First-principles data

Compound, Symmetry, System, Theory, Mean atomic volume [Å3/atom]
orthorhombic MgZn₂HgSe₄ (magnesium zinc mercury selenide), Pmm2, -, PBE, 26.1
Ge3As4, P31c, -, PBEsol, 24.3
In6GaAs7, R3m, +1% biaxial strain in the (0001) plane, PET-MAD-S 1.6 (machine-learned potential), 28.0
NbTi3C2Si2, Pmm2, -, optB88-vdW, 14.1
hexagonal ZrSiC₂, P6₃mc, -3% biaxial strain in the (0001) plane, optB88-vdW, 12.8
Al4P2AsSb, Cm, -, PBEsol, 23.0
trigonal Ga₂In₂SSe₃, P3m1, -, PBE+D3(BJ), 26.1
rhombohedral Mg₂BiCl (magnesium bismuth chloride), R3m, -, PBE+D3(BJ), 26.2
cubic perovskite MoBaO₃, -, -, r2SCAN, 13.2
monoclinic Nb₂TaCN₂, C2, -, PET-MAD-S 1.6 (machine-learned potential), 11.1
γ-InSe, R3m, -1% uniaxial strain along [11-20], PBE+D3(BJ), 29.2
Ta2VW3, Cmmm, -, SevenNet-0 (machine-learned potential), 16.4